We ran HISS on an N dangling bond (backed by two Si) with S in place of the N near the interface of SiO2 on Si3N4 (4.4 Å into the amorphous Si3N4 from interface 1) (remark: one site in one model; shallow levels aren't counted) and found that its stable charge state q at E_F = E_V (amorphous Si3N4) is 2 e and its q at E_F = E_CBM of amorphous Si3N4 is 0.00 e.